DFT results

Formula; Case; Method; Remark; Result
adsorbate-free (111) surface of CoSi2 with Si/Co/Si as its top three atomic layers; "O atom (in C5O5W; bonded to C; one of 5 alike) of reacted W(CO)6 (split into C5O5W (on Co and Si) and CO (on Co)), 0.91 nm⁻² coverage"; RPBE ΔSCF on r2SCAN+rVV10 geometries; "its lab check passed, but had no case like this; other products may be lower; a charge-transfer final state, so the main line may lie higher"; O 1s core-level binding energy (CLBE, Fermi-level reference, aligned to one measured peak) 532.38 eV
CrO2Cl2 + H2O → CrO(OH)2Cl2 (addition, gas phase); -; r2SCAN-D4//ωB97X-D3(BJ); not checked against measurements; ΔrH(298 K) 61.2 kJ/mol